First-principles data

TiGe₃O₈ (space group No. 44)
functional: PBE
remark: doubtful: it includes the strain energy of another functional's geometry
formation energy from the elements: -1.74 eV per atom

gallium monoarsenide
functional: PET-OMat-S+D3(BJ) (machine-learned potential)
formation energy from the elements: -0.29 eV per atom
experiment: formation enthalpy -71 kJ/mol (298 K)

Li₄AgCl₃Br₂ (space group No. 71)
functional: PET-MAD-S 1.6 (machine-learned potential)
formation energy from the elements: -1.69 eV per atom

In6SbAs2P3 (space group P31m)
functional: SevenNet-0 (machine-learned potential)
formation energy from the elements: -0.18 eV per atom

BaSrZrSnO₆ (space group No. 82)
functional: PBEsol
formation energy from the elements: -2.90 eV per atom

dilithium carbonate (space group No. 12)
functional: PBE+D4
formation energy from the elements: -1.84 eV per atom
experiment: Li2CO3 (monoclinic, C2/c): formation enthalpy -1215 kJ/mol (298 K)

MnP-type palladium monogermanide
functional: PET-OMAD-S (machine-learned potential)
formation energy from the elements: -0.52 eV per atom

Tl3AsSeS2 (space group Cm)
functional: PBE
formation energy from the elements: -0.32 eV per atom

BiSbSe₃ (space group No. 62)
functional: r2SCAN
remark: doubtful: it includes the strain energy of another functional's geometry
formation energy from the elements: -0.35 eV per atom

Bi₅SbTe₂Se₇, 2D slab
functional: PBEsol
formation energy from the elements: -0.28 eV per atom

Nb8As7P (space group P1)
functional: PET-OMAD-S (machine-learned potential)
formation energy from the elements: -0.78 eV per atom

AlGaPAs (space group No. 26)
functional: MACE-MPA-0 (machine-learned potential)
formation energy from the elements: -0.47 eV per atom

CdSn₅O₆ (space group No. 25)
functional: PBE+D3(BJ)
formation energy from the elements: -1.24 eV per atom

WReMoS6, sheet
functional: PET-OMat-S (machine-learned potential)
formation energy from the elements: -0.73 eV per atom

GaAlS₃ (space group No. 161)
functional: PET-OMat-S (machine-learned potential)
formation energy from the elements: -0.75 eV per atom

Bi₅SbSe₉, 2D slab
functional: PET-OMat-S (machine-learned potential)
formation energy from the elements: -0.36 eV per atom

GaVC₂ (space group No. 160)
functional: MACE-MPA-0 (machine-learned potential)
formation energy from the elements: 0.29 eV per atom

Al₃InGa₂As₆ (space group No. 1)
functional: PBE
formation energy from the elements: -0.41 eV per atom

α-gallia
functional: PBE+D3(BJ)
remark: doubtful: it includes the strain energy of another functional's geometry
formation energy from the elements: -1.89 eV per atom
experiment: Ga2O3 (C2/m): formation enthalpy -1100 kJ/mol (298 K)

4H(b)-tantalum(IV) selenide
functional: PBE+D3(BJ)
formation energy from the elements: -0.81 eV per atom

SnBiSbTe₄ (space group No. 12)
functional: PET-MAD-S 1.6 (machine-learned potential)
remark: doubtful: it includes the strain energy of another functional's geometry
formation energy from the elements: -0.23 eV per atom

Sn₃Si₅GeC₉ (space group No. 157)
functional: PBEsol
formation energy from the elements: 0.28 eV per atom

TiMoN₂ (space group No. 187)
functional: PBEsol
formation energy from the elements: -1.12 eV per atom

Ta₂PdS₆ (space group No. 12)
functional: PET-OMat-S (machine-learned potential)
remark: doubtful: it includes the strain energy of another functional's geometry
formation energy from the elements: -0.84 eV per atom